| Crystal | Case | Functional | Remark | Gibbs energy of the reactant complex relative to the separated reactants (25 °C) [kJ/mol] |
|---|---|---|---|---|
| breaking of the Sc-O bond in a cluster model of Sc₂O₃, Sc(OH)₂(H₂O)-OSc(OH)₂(H₂O), on reaction with H₃PO₄ in the aqueous phase | 3 additional explicit waters, etchant concentration 1 mol/L, via initial coordination of the entering group to the metal | PBE0-D3(BJ)/SMD//B3LYP-D4 | this method missed its lab check; a structure keeps a stray imaginary mode; includes the metal's uptake of water; the metal may hold too few waters; forms with a further bridge, which can be much lower, were left out | -106.6 |